| Formula | Space group | System | Functional | Remark | Result |
|---|---|---|---|---|---|
| hexafluoroacetylacetone (enol) adsorbed on Si(100)-(2×1), with one F on each dimer atom | - | coverage 0.85 per nm², reacted: 1 of its O on 1 Si, 1 of its C on 1 Si, inserted into a surface bond, and in the adsorbate 1 O-H bond opened and 1 O-H bond formed, and in the surface 1 Si-Si bond opened | HSE06-D3//r2SCAN+rVV10 | not checked against measurements; other products may be lower | reactive adsorption energy from the gas (negative if exothermic) -1.33 eV |
| SiO2(101) (α-cristobalite, single SiOH: 4.9 nm⁻²) | - | Si atom (in C3H9O4Si; bonded to 2 O and C, and to O of the surface) of the adsorbed product of the step O-SiMe2(OMe)* + O3 → O-SiMe(OMe)(OOOMe)* (earlier: SiMe2(OMe)2 binds at O-H and loses OMe as MeOH), coverage = 0.61/nm2 | HSE06 ΔSCF on r2SCAN+rVV10 geometries | not checked against measurements; the product may have lower forms | core-level Si 2p3/2 binding-energy shift (relative to Si bonded to 2 O and 2 C in gaseous SiMe2(OMe)2) 1.35 eV |
| β-silicon nitride | P63/m, hexagonal | Ti-H pair (Ti_Si–H_i), energetically preferred configuration in each charge state | DD-r2SCAN | not checked against measurements | relaxation volume (charge +1, Fermi level at the valence band top) 8.7 Å³; relaxation volume (charge +1, Fermi level at the conduction band bottom) 11.0 Å³; slope of the formation energy with tensile biaxial strain in the (001) plane (charge +1, Fermi level at the valence band top) -216 meV/%; slope of the formation energy with tensile strain under uniaxial stress along [100] (charge +1, Fermi level at the valence band top, minimum over orientations) -90 meV/%; slope of the formation energy with tensile strain under uniaxial stress along [100] (charge +1, Fermi level at the valence band top, maximum over orientations) -45 meV/% |
| a-HfO2/a-InGaZnO4 stack | - | O atom (bonded to 1 Ga at 1.83 Å and 2 Zn at 1.91 to 1.97 Å; 4.8 Å from the defect's centre; 1.4 Å into the amorphous InGaZnO4 from the interface) at an O vacancy (charge 0; 2.4 Å into the amorphous InGaZnO4 from the interface) in a stack | PBEsol ΔSCF on HSE06 geometries | atoms' shifts narrowly missed their lab check; one small model of the interface; includes a wider rearrangement of the stack; atoms move off their sites | final-state (screening) part of the O 1s shift (relative to the mean line inside the amorphous InGaZnO4 without the defect) 0.03 eV |